rSCAN predicts that carbon ditelluride [Pbcn, orthorhombic] (at 1 GPa) has a harmonic mean of the directional hole effective masses of 0.268 m₀.
BEEF-vdW gives NpO2F2 [R-3m] (+3% uniaxial strain along [11-20], other dimensions held) a calculated bandgap energy of 0.26 eV.
DFT-HSE06 predicts that ordered Ge0.5Sn0.5STe [P-3m1, trigonal] has a density of states N(E) averaged over approximately EF ± 0.2 eV of 0.320 states/eV per atom.
rev-vdW-DF2 predicts that Nb2S3Se3V [P3m1, trigonal] has a formation energy from the elements of -0.96 eV per atom.
DFT (LDA) gives Ge2NbNi3 [P63/mmc, hexagonal] a density of states N(E) averaged over approximately EF ± 0.4 eV of 0.656 states/eV per atom.
WC gives tin(II) selenide [P63/mmc, hexagonal] a density of states N(E) averaged over approximately EF ± 0.2 eV of 0.211 states/eV per atom and a mean carrier speed at the Fermi energy of 6.782 10⁵ m/s.
DFT-PBEsol predicts that InLaNi2 [Pmma, orthorhombic] has a calculated bandgap energy of 0.00 eV.
LDA+U predicts that Br6Cs2Np [Fm-3m, cubic] has a largest atomic spin magnetic moment of 3.446 μB.